First-principles data

Task: estimate the PBEsol ΔSCF on r²SCAN geometries result for zinc on the aluminum site (ZnAl) in sapphire (Al$_2$O$_3$) (charge -1, atom: Al with 6 O at 1.90 to 1.92 Å, 2.7 Å from the defect) (remark: such values missed their lab check, which had only other elements).
Answer: Al 2p BE shift vs. pristine crystal -0.62 eV